We ran GGA-PBEsol on W_C in 3C-SiC in F-43m, #216 (charge state +4, W relaxed off-center, resembling an interstitial–vacancy pair) and found that its distance r(W–C) to the 3 nearest C atoms adjacent to W or to its site before relaxation is 2.06 angstrom, its W–C bond-stretching force constant k (3 closest C among the neighbours of W and of its original site) is 13.6 eV/Å², its distance r(W–Si) to the 3 nearest Si atoms adjacent to W or to its site before relaxation is 2.33 angstrom, its W–Si bond-stretching force constant k (3 closest Si among the neighbours of W and of its original site) is 16.8 eV/Å², its interatomic distance between W and the 4th nearest of the silicon atoms neighboring it or its starting position is 3.37 angstrom and its stretching constant k(W–Si) for the 4th nearest Si among atoms neighboring W or its starting site is -1.8 eV/Å².